First-principles data

Calculations on the (010) surface of PbSnS2 (lead tin sulfide) (Pmmn, No. 59) (11.7 Å thick) with r2SCAN yield an E_vac − E_VBM of 4.36 eV.
With PBEsol, we obtain for Ni_Fe in Fe2B (iron boride) (I4/mcm, No. 140) (sublattice concentration 1/16) an a of 4.984 Å, a unit-cell parameter c of 4.161 Å, a mean dopant-site bond length (CN = 15) of 2.457 Å and a volume change per atom of 0.082 %.